At the r²SCAN level, W$_3$Mo (100) [Fm$\bar{3}$m, cubic] (top layer half a plane of WMo, then 2 W) shows a mean surface energy of 4.13 J/m² and a mean tensile surface stress averaged over directions of 2.7 N/m.
According to r²SCAN, the (001) surface of Ba4Zn3Al [Pmm2] (ending in Ba over Zn and Zn and, on the other side, ending in Ba over Zn and Al) has a mean surface energy of 0.36 J/m² and a mean tensile surface stress averaged over directions of 0.8 N/m.
At the r²SCAN+rVV10 level, the (110) surface of pyrite-type MgTe2 [Pa-3] (ending in MgTe2 (out of Mg2Te2) over Te and, on the other side, ending in Te over Mg (out of Mg2Te2) and Te) shows a mean surface energy of 0.58 J/m², a filled surface states above valence top of 0.14 eV and a mean tensile surface stress averaged over directions of 0.5 N/m.
At the r²SCAN level, HfTi$_3$N (100) [Pmn2$_1$, orthorhombic] (top layer HfTiN, then 2 Ti and, on the other side, top layer 2 Ti, then HfTiN) shows a mean surface energy of 2.44 J/m² and a mean tensile surface stress averaged over directions of 2.1 N/m.
At the r²SCAN level, Ca$_3$Cu$_2$Al$_7$ (10$\bar{1}$1) [R$\bar{3}$m, rhombohedral] (top layer Ca, then Al, Ca and Cu and, on the other side, top layer Al, then Ca and Cu) shows a mean surface energy of 1.08 J/m² and a mean tensile surface stress averaged over directions of 1.1 N/m.
At the r²SCAN level, the (0001) surface of V2GaC [P63/mmc] (ending in Ga over V and, on the other side, ending in V over C) shows a mean surface energy of 2.47 J/m² and a mean tensile surface stress averaged over directions of 1.5 N/m.
According to r²SCAN, the (111) surface of ZrNiBi [F-43m] (ending in Bi over Ni and, on the other side, ending in Zr over Ni) has a mean surface energy of 0.92 J/m² and a mean tensile surface stress averaged over directions of 2.3 N/m.
At the r²SCAN level, Sr$_6$ScRu$_2$O$_{12}$ (110) [C2/m, monoclinic] (top layer half a plane of O, then Sr, O and ScO and, on the other side, top layer half a plane of O, then Sr) shows a mean surface energy of 1.20 J/m² and a mean tensile surface stress averaged over directions of 0.7 N/m.
According to r²SCAN, Mg$_2$Cu (001) [Fddd, orthorhombic] (top layer Mg, then 2 Cu and, on the other side, top layer 2 Mg, then Mg) has a mean surface energy of 1.08 J/m² and a mean tensile surface stress averaged over directions of 0.5 N/m.
At the r²SCAN+rVV10 level, C$_{14}$H$_{16}$N$_2$O$_8$Zn (110) [P$\bar{1}$, triclinic] (top layer H, then 2 H, H (out of 3 H) and C and, on the other side, top layer 2 H (out of 3 H), then H) shows a mean surface energy of 0.22 J/m² and a mean tensile surface stress averaged over directions of 0.1 N/m.
According to r²SCAN, the (110) surface of C15 LaMg2 [Fd-3m] (ending in LaMg over Mg and, on the other side, ending in Mg over LaMg) has a mean surface energy of 0.94 J/m² and a mean tensile surface stress averaged over directions of 0.3 N/m.
At the r²SCAN level, CeNi$_2$Al$_3$ (10$\bar{1}$0) [P6/mmm, hexagonal] (top layer CeAl, then Ni and, on the other side, top layer Ni, then 2 Al) shows a mean surface energy of 1.43 J/m² and a mean tensile surface stress averaged over directions of 0.7 N/m.